DFT results

We ran HSE06 hybrid DFT on substitutional copper on the cadmium site (Cu_Cd) in Mg₃CdTe₄ (#215) (alloy with an ordered atomic arrangement) (remark: this method missed its lab check) and found that its lowest stable charge is -1 e. When an interstitial arsenic atom (Asᵢ) in inverse spinel Zn₂SnO₄ (#91) is calculated with DD-RSH-CAM (remark: a lower state may be missing; this method missed its lab check), the lowest stable charge is 0.00 e. When substitutional cobalt on the arsenic site (Co_As) in monoclinic As₂Se₃ (#14) (4e site, 3-fold Se coordination, ⟨d⟩ = 2.42 Å) is calculated with HSE06 hybrid DFT (remark: a further charge may be stable; this method missed its lab check), the lowest stable charge is -1 e. When substitutional niobium on the aluminum site (Nb_Al) in In₃AlAs₄ (#215) (alloy with an ordered atomic arrangement) is calculated with DD-RSH-CAM, the lowest stable charge is 0.00 e. When substitutional rhenium on the silicon site (Re_Si) in Si₂CN₄ (#41) is calculated with DD-RSH-CAM (remark: the carriers may be the host's own; a charge may not be stable), the lowest stable charge is -4 e. When an interstitial tungsten atom (Wᵢ) in GaAl₃P₄ (#215) (alloy with an ordered atomic arrangement) is calculated with DD-RSH-CAM (remark: a lower state may be missing; a further charge may be stable; this method missed its lab check), the lowest stable charge is 0.00 e. We ran DD-RSH-CAM on substitutional tungsten on the scandium site (W_Sc) in cubic Sc₂O₃ (#206) (at the 8a Wyckoff position with 6 O nearest neighbours, average distance 2.12 Å) (remark: a charge may not be stable; a further charge may be stable) and found that its lowest stable charge is -3 e. We ran r2SCAN with HSE06 band edges on substitutional iridium on the zinc site (Ir_Zn) in zinc-blende ZnS (#216) (remark: a charge may not be stable) and found that its lowest stable charge is -2 e.